CsNaTe (P4/nmm) by PBEsol => volume 39.0 Å³ per atom
AgCuHgI4 (P222) by PBE => volume 37.6 Å³ per atom
Na3FeP2O8 (C2/c) by r2SCAN => largest spin moment on one atom 4.200 μB
InGa7Se4S4 (Cm), +2% [010] uniaxial strain by PET-OMAD-S+D3(BJ) (machine-learned potential) => energy relative to the unstrained cell 2.324 meV/atom, uniaxial stress, positive in tension 1.644 GPa
CaSrTi2O6 (Amm2) by PBE => formation energy -3.12 eV per atom
In4TeSeS2 (P3m1) by PET-MAD-S 1.6+D3(BJ) (machine-learned potential) (remark: without LO-TO splitting) => highest zone-center phonon 279 cm⁻¹
KCrP2O7 (C2) by PET-OMat-S (machine-learned potential) (remark: without LO-TO splitting) => highest zone-center phonon 1084 cm⁻¹
Sr2ZrSnO6 (Pmm2) by rigid-ion Morse (force field) (remark: doubtful) => bulk modulus 168 GPa
Zn4TeSe3 (P-43m) by PET-OMat-S+D3(BJ) (machine-learned potential) => bulk modulus 58 GPa
Ag7Cd (Cmmm), -1% equibiaxial strain in (010) by PBEsol => computed band gap 0.00 eV
cubic perovskite lead metastannate by PBEsol => electron effective mass 0.25 electron masses
Mg3ZnO4 (Pm-3m) by HSE06@PBE => computed smallest direct gap 5.170 eV